Simulation summary

PBE predicts that Bi4O4TeSe [Cmmm, orthorhombic] (remark: doubtful: it includes the strain energy of another functional's geometry) has an energy relative to the composition-weighted average of Bi2O2Se and Bi2O2Te in their I4/mmm forms of 7.272 meV atom⁻¹.